Simulation summary

defect stannite zinc indium selenide [No. 121] by WC => formation energy per atom -0.56 eV atom⁻¹
Al3N2P [No. 156] by GGA-PBEsol => formation energy per atom -0.87 eV atom⁻¹